First-principles data

At the r2SCAN+rVV10 level, the band of the scissor of CH2 bonded to two C (mixed with the antisymmetric deformation of CH3 bonded to C; one mode per cell) at the reacting site after the step O-H* + O-Si(nPr)Cl2* → (O)2Si(nPr)Cl* + HCl (earlier: Si(nPr)Cl3 binds at O-H and loses Cl as HCl) on amorphous SiO₂ with a surface OH density of 4.1 nm⁻² (1.5 nm² surface cell) (remark: one small patch, and a learned potential made the glass; the product may have lower forms) shows a share of the named motion in the band of 65 %.